DFT results

Zr$_{5}$Zn in P-62m by rVV10 => electronic density of states near the Fermi level (within about 0.2 eV) 0.968 states/eV per atom
CuSbS in Pmn2$_{1}$ by r²SCAN (remark: without LO-TO splitting) => ω$_{max}$(Γ) 307 cm-1
ZrZn$_{5}$ in Cmmm by PBEsol (remark: without LO-TO splitting) => ω$_{max}$(Γ) 231 cm-1
ordered AlP$_{0.8}$Sb$_{0.2}$ in Cm by TASK => directionally averaged hole effective mass (harmonic mean) 0.356 m_e
MgRh$_{2}$PdB in P4/mmm by HSE06 => volume per atom 13.6 Å³/atom
InGaB2N4 in I-42m by TASK => effective mass of electrons 0.29 m_e
ordered NbW$_{0.5}$Mo$_{0.5}$ in Fm-3m by rSCAN => volume per atom 16.7 Å³/atom
Ba$_{2}$InO$_{3}$Br in P4/nmm by GW (G₀W₀@HSE06) => computed E$_{gap}$ 3.65 eV
Cd$_{4}$SSe$_{2}$Te in R3m by rev-vdW-DF2 => lowest optical phonon frequency at Γ (imaginary shown as negative) 13.16 cm-1
ScAlO3 in P21/m by AM05 => average high-frequency dielectric constant 3.544, n$_{∞}$ (orientational average) 1.883
ZrZnIn$_{2}$ in P4/mmm, at 1.5 GPa by SevenNet-0 (machine-learned potential) => lowest optical phonon frequency at Γ (imaginary shown as negative) 88.29 cm-1
La$_{3}$MoO$_{6}$ in R-3 by LAK (remark: not the ground state; doubtful: it includes the strain energy of another functional's geometry) => E$_{form}$ -3.35 eV per atom
Fe$_{5}$Ga in Cmmm by N12 => electronic density of states near the Fermi level (within about 0.2 eV) 0.999 states/eV per atom, spin polarization near the Fermi level -20.53 %, maximum local spin moment 2.269 μB
LiSn in P2/m by PBEsol+D3(BJ) => electronic density of states near the Fermi level (within about 0.4 eV) 0.275 states/eV per atom
NiSnGe in F-43m by WC => electronic density of states near the Fermi level (within about 0.2 eV) 0.388 states/eV per atom, mean Fermi speed 8.022 10⁵ m/s
NiPt in Pm-3m by HSE06 (remark: without LO-TO splitting) => ω$_{max}$(Γ) 226 cm-1